Calculated properties

PBE gives AuCd-type MoIr a net moment of 0.00 μB/atom.

r2SCAN predicts that Tl₂CaO₄ (thallium calcium oxide) [Cmcm, #63] has a net moment of 0.00 μB/atom.